First-principles data

Within r²SCAN, Bi2GeO5 (Cmc2_1) is found to have an ε_STH − ε_VBM of 1.16 eV and a self-trapped hole (STH) binding energy of 0.378 eV. Within r²SCAN, Cs3Ta(O2)4 (I-42m) is found to have an ε_STH − ε_VBM of 2.61 eV, a self-trapped hole (STH) binding energy of 1.22 eV and a STH level depth on oxygen of 2.61 eV. Within r²SCAN, MgZr2O5 (Cmcm) is found to have an ε_STH − ε_VBM of 2.30 eV and a self-trapped hole (STH) binding energy of 0.77 eV. Ba3In4O9 (R32) was studied in r²SCAN, where its ε_STH − ε_VBM equals 1.48 eV, its self-trapped hole (STH) binding energy equals 0.64 eV and its STH level depth on oxygen equals 1.48 eV. Sc3BO6 (Cmc2_1) was studied in r²SCAN, where its ε_STH − ε_VBM equals 1.83 eV and its self-trapped hole (STH) binding energy equals 0.56 eV. cubic SrTiO3 (Pm-3m) was studied in r²SCAN, where its ε_STH − ε_VBM equals 0.88 eV and its self-trapped hole (STH) binding energy equals 0.15 eV. NbV3O10 (P-4m2) was studied in r2SCAN+rVV10, where its ε_STH − ε_VBM equals 1.33 eV and its self-trapped hole (STH) binding energy equals 0.488 eV. Na2ZnSnS4 (Pc) was studied in r²SCAN, where its ε_STH − ε_VBM equals 0.93 eV and its self-trapped hole (STH) binding energy equals 0.21 eV. TaSbO4 (Pnna) was studied in r²SCAN, where its ε_STH − ε_VBM equals 1.39 eV and its self-trapped hole (STH) binding energy equals 0.43 eV. Within r2SCAN+rVV10, scheelite-type BaMoO4 is found to have an ε_STH − ε_VBM of 2.03 eV and a self-trapped hole (STH) binding energy of 0.626 eV. Within r²SCAN, SmHfF7 (P2_1/c) is found to have an ε_STH − ε_VBM of 4.60 eV, a self-trapped hole (STH) binding energy of 2.09 eV and a hole polaron migration barrier of 0.178 eV. Within r²SCAN, monoclinic ZrO2 (P21/c) is found to have an ε_STH − ε_VBM of 1.17 eV and a self-trapped hole (STH) binding energy of 0.372 eV.